Compound, Symmetry, Functional, Remark, Formation energy per atom [eV atom⁻¹]
RhCaAs, P213, rev-vdW-DF2, doubtful: it includes the strain energy of another functional's geometry, -0.8